Computed values

Compound; Space group; Functional; Result
Ti3W2MoB4; Amm2; DFT-r2SCAN; "density 9.56 g/cc; signed distance to the hull of all other phases (positive above) 41 meV atom⁻¹; cohesive energy (E_coh) 6.72 eV per atom; electronic DOS g(E_F) 0.32 per eV per atom"
ZrV; Fd-3m; DFT-r2SCAN; "density 6.50 g/cc; signed distance to the hull of all other phases (positive above) 55 meV atom⁻¹; cohesive energy (E_coh) 5.13 eV per atom; electronic DOS g(E_F) 1.38 per eV per atom"
ordered ZnSe0.2S0.8; P3m1; r2SCAN+rVV10; "density 4.44 g/cc; signed distance to the hull of all other phases (positive above) 11 meV atom⁻¹; cohesive energy (E_coh) 3.28 eV per atom"
NbNi; Cmcm; DFT-r2SCAN; "density 8.74 g/cc; signed distance to the hull of all other phases (positive above) 94 meV atom⁻¹; cohesive energy (E_coh) 5.67 eV per atom; electronic DOS g(E_F) 0.79 per eV per atom"